Calculated properties

According to GFN1-xTB (tight binding), Mo3SSe4Te in Cm (-1.2% biaxial strain in the (100) plane) (remark: doubtful: it relaxed to a cell whose proportions differ from the given one's by over 8%) has a calculated minimum direct band gap of 1.236 eV.

At the ωB97X level, TaLaBa2O6 in R-3, No. 148 (+0.8% uniaxial strain along [1-100]) (remark: doubtful: the cells may differ in a second way, such as a distortion that only some of them made, so their differences needn't come from the stated change) shows a calculated minimum direct band gap of 10.31 eV.